amorphous InGaZnO4 quenched at 270 K/ps, Ga atom (bonded to 4 O at 1.79 to 1.97 Å), quenched, defect-free, sample ID 7 by HSE06 on r²SCAN geometries (remark: such values missed their lab check; a learned potential made the glass; the sign means little, as η is near 1) => quadrupole interaction constant C_Q of the ⁷¹Ga nucleus -31.0 MHz